First-principles data

[DFT (LDA)] HgBi2 (P-3m1), (0001) surface, 10.7 Å film: calculated band gap = 0.00 eV
[DFT (r2SCAN)] Sc₆InAl₅ (No. 71), neutral Sc vacancy defect (next to 7 Al, 1 In and 6 Sc), 24-atom cell: avg. 1NN radial relaxation around the defect (+ outward, − inward) = -0.146 Å, maximum host-atom displacement Δr_max = 0.479 Å